Q: What does HSE06 give for an Ag-on-Ga antisite in 3R-AgGaO2?
A: The transition level above valence band (+1/0) is 0.06 eV, the transition level below conduction band (+1/0) is 1.96 eV, the transition level above valence band (0/-1) is 1.24 eV and the transition level below conduction band (0/-1) is 0.77 eV.